First-principles data

* Cd2SeTe, sheet: hybrid DFT (HSE06) (remark: doubtful: the step to a band edge, which was taken from another method's bands, may not hold here) conduction band minimum below the vacuum level 4.53 eV